Calculated properties

Within PBEsol+DMFT, YCu3O4 in Pm-3n is found to have a largest screened d-shell local moment in the paramagnetic phase of 0.163 μB and a largest equal-time local magnetic moment of any d shell of 0.660 μB.